Calculated properties

Calculations on SrZnSn2 [P21/m] with DFT-r2SCAN yield an average volume per atom of 27 Å^3/atom.
Calculations on the (110) surface plane of ScTiPd2 [P4/mmm] (film thickness 6.7 Å) with SOGGA (remark: doubtful: it includes the strain energy of another functional's geometry) yield a surface energy γ of 1.5 J m⁻².
Calculations on an ultrathin sheet of Sc2S2BrI [Pmm2] (1L nanosheet) with r2SCAN+D3(BJ) (remark: doubtful) yield an effective mass of electrons of 0.95 m0.
With DFT-HSE06, we obtain for a neutral Ga vacancy in GaNbO4 [I41md] (36-atom cell, from the pure elements) a formation energy E_f of 9.4 eV.
Calculations on a (110) slab of AuBi (ca. 10 Å thick, outermost gold exchanged for palladium) with HISS+SOC yield a vacuum work function of 4.2 eV.
With DFT-HSE06, we obtain for the (101) surface plane of CaLa4Au5 [P4/mmm] (film thickness 10.8 Å) a D(E) averaged from about 0.2 eV below to about 0.2 eV above EF of 0.631 states/eV per atom.
Calculations on N on the As site in Al3PAsSb [C222] (dopant: N, 12.5%) with DFT-PBEsol yield a calculated widest DOS gap near the Fermi level EF of 0.767 eV and a calculated E_LUMO − E_HOMO of 0.767 eV.
With DFT-HSE06, we obtain for the (100) surface plane of Co5Pt2 [C2/m] (film thickness 8.0 Å) (remark: doubtful) a near-EF spin polarization of -18.99 %.
Calculations on the (100) surface plane of ordered Sn0.5Ge0.5Te [Fdd2] (film thickness 19.4 Å) with DFT-r2SCAN yield a conduction band minimum below the vacuum level of 4.2 eV.
With MACE-MPA-0 (machine-learned potential), we obtain for FeRu4Co4Ni [P4/m] a formation enthalpy of 0.2 eV atom⁻¹.
Calculations on the (110) surface plane of Pt4NiAg [P4/mmm] (film thickness 7.8 Å) with DFT-HSE06 yield a magnetic moment of 0.4 μB/atom.
Calculations on Ga substituting for Al (next to 6 Al and 6 Rh) in Rh2Al5 [P63/mmc] (1 in 20) with DFT-PBEsol yield a substitution energy E_sub of 0.5 eV.
Calculations on the (001) surface of SrAg2Te2 [C2/c] (10.1 Å film) with DFT-r2SCAN yield a surface energy γ of 0.2 J m⁻².
With r2SCAN+D3(BJ)+SOC, we obtain for Cl on the Se site (site 2 of 3) in beta-gallium(III) selenide [Cc] (1 in every 30 substituted) (remark: doubtful: it includes the strain energy of another functional's geometry) a substitution energy E_sub of 1.1 eV.
Calculations on defect wurtzite HC2N3 with DFT-HSE06 yield a calculated widest DOS gap near the Fermi level EF of 6.129 eV and a calculated E_LUMO − E_HOMO of 6.129 eV.
Calculations on TaNiGa [P-6m2] with PET-OMat-S (machine-learned potential) yield a polycrystalline shear modulus in the Voigt-Reuss-Hill approximation of 85.43 GPa, a VRH Young's modulus of 220.6 GPa, an elastic constant C11 of 305.3 GPa, an elastic constant C12 of 118.0 GPa, an elastic constant C13 of 118.6 GPa and an elastic constant C33 of 267.1 GPa.